monoclinic Sr$_{3}$Ca$_{2}$ZnN$_{3}$Cl$_{3}$ [#8] | PET-MAD-S 1.6+D3(BJ) (machine-learned potential) | K$_{0}$: 58 GPa
cubic ZrNi$_{3}$B [#221] | MACE-MPA-0 (machine-learned potential) | K$_{0}$: 164 GPa
CdAu2Al [P4/mmm] | PET-OMat-S (machine-learned potential) | K$_{0}$: 94 GPa
WNi2 [P6/mmm] | PET-OMAD-S (machine-learned potential) | K$_{0}$: 263 GPa
rhombohedral ScZn$_{3}$InO$_{6}$ [#160] | MACE-MPA-0 (machine-learned potential) | K$_{0}$: 129 GPa
trigonal In$_{6}$P$_{2}$AsSb$_{3}$ [#156] | DFT-PBEsol | K$_{0}$: 50 GPa
CsKPdICl3 [Pm] | DFT-PBEsol | K$_{0}$: 12 GPa
tetragonal ScAuO [#129] | SevenNet-l3i5+D3(BJ) (machine-learned potential) (remark: doubtful: it relaxed to a cell whose proportions differ from the given one's by over 8%) | K$_{0}$: 100 GPa
hexagonal BaLiSi [#194] | DFT-PBEsol | K$_{0}$: 29 GPa
cubic FrCsTiCl$_{6}$ [#216] | DFT-PBEsol | K$_{0}$: 12 GPa
Hf2InN [P63/mmc] | DFT-PBEsol | K$_{0}$: 157 GPa
tetragonal La$_{5}$In [#123] | SevenNet-0 (machine-learned potential) (remark: doubtful: it relaxed to a cell whose proportions differ from the given one's by over 8%) | K$_{0}$: 31 GPa